First-principles data

Within HSE06, MoFeIr2 (P4/mmm, tetragonal) is found to have an elastic constant C13 of 231.5 GPa, an elastic constant C33 of 606.6 GPa, an elastic constant C44 of 263.6 GPa, a Poisson's ratio (Hill average) of 0.230, a longitudinal speed of sound in a polycrystal of 6.255 km/s and a transverse speed of sound in a polycrystal of 3.702 km/s.